When one additional He atom incorporated in an amorphous Ti37Al27C36 matrix (one supercell, rate-limiting saddle of the lowest-barrier percolating path, Ti at 1.80 Å and Al at 2.16 and 2.36 Å nearby, without ZPE) is calculated with RPBE on rescaled r2SCAN geometries (remark: not checked against measurements; for H in metallic glasses such barriers are mostly above the measured ones; a learned potential made the glass), the permeation activation energy E_perm per helium atom, from the gas phase is 2.98 eV and the energy barrier to diffusion E_diff is 1.26 eV. We ran LC-ωPBE-D3(BJ)/SMD//B3LYP-D4 on the In(OH)2(H2O)-AsH2 + H2O2 reaction in water (In–As bond oxidation, cluster model of InAs) (4 more waters included explicitly, 1 mol dm⁻³ etchant, oxidation proceeds stepwise) (remark: this method missed its lab check; includes the metal's uptake of water; the metal may hold too few waters) and found that its ΔG of the reactant complex vs. separated reactants (25 °C) is -21.6 kJ/mol, its Gibbs energy of the first transition state relative to the separated reactants, As-O forms, O-O breaks and 2 H transfers, 25 °C is 118.2 kJ/mol, its G(INT1) − G(separated reactants), intact bond, split oxidant, metal with no new group other than water, 25 °C is -266.4 kJ/mol, its relative Gibbs energy of TS2 (2 H transfers, 25 °C, separated reactants = 0) is -257.6 kJ/mol, its G(INT2) − G(separated reactants), bond intact, oxidant split, no new ligand other than H2O on the metal, 25 °C is -285.1 kJ/mol and its ΔG(separated reactants → product complex) at 25 °C is -287.5 kJ/mol.